compound	symmetry	case	theory	volumetric strain [%]
O3RuTi	No. 161	at 5 GPa	r2SCAN	-2.023